Calculated properties

GGA-PBE predicts that monoclinic Ga$_2$AlAs$_3$ [Cm] (uniaxial strain ε = -1% along [100]) has a distance from arsenic to the furthest atom in its first coordination sphere of 2.501 Å and an average Poisson strain of 0.236 %.
GGA-PBE gives Cu3AsS4 [Pmn21] (+1.5% biaxial strain in the (001) plane) a distance from arsenic to the furthest atom in its first coordination sphere of 2.325 Å and a lattice strain Δd/d$_0$ of the (001) planes of -0.973 %.
rev-vdW-DF2 gives Sn2AsBr [Amm2] a distance from arsenic to the furthest atom in its first coordination sphere of 2.639 Å.
r²SCAN gives monoclinic In$_4$Al$_2$As$_5$Sb [Cm] (+1% isotropic strain within the (100) plane) a distance from arsenic to the furthest atom in its first coordination sphere of 2.679 Å and a lattice strain Δd/d$_0$ of the (100) planes of -0.624 %.
GGA-PBE predicts that orthorhombic ordered GaP$_{0.75}$As$_{0.25}$ [Amm2] has a distance from arsenic to the furthest atom in its first coordination sphere of 2.455 Å.
GGA-PBE gives orthorhombic LiGaAsCl [I2$_1$2$_1$2$_1$] a distance from arsenic to the furthest atom in its first coordination sphere of 2.636 Å.
r2SCAN+D3(BJ) predicts that AlB3As4 [Imm2] has a distance from arsenic to the furthest atom in its first coordination sphere of 2.144 Å.
GGA-PBEsol gives InAl2As2Sb [Imm2] (+0.8% uniaxial strain along [010]) a distance from arsenic to the furthest atom in its first coordination sphere of 2.646 Å and an average Poisson strain of -0.227 %.